Computed values

| Compound | Space group | Case | Functional | Remark | Result |
|---|---|---|---|---|---|
| Cu3Au-type Pt3Sn | - | Ru_Sn, 1 in 8 | v2-sregTM | doubtful | total spin magnetic moment of the cell 0.768 μB |
| TlAt | Fm-3m | neutral Tl-on-At antisite, 32-atom cell | HSE06+SOC | doubtful: the moment doesn't fit the electron count, so bands are partly filled on this k-mesh | total spin magnetic moment of the cell 1.444 μB; largest atomic spin magnetic moment 0.198 μB; maximum on-site orbital magnetic moment (absolute value) 0.107 μB |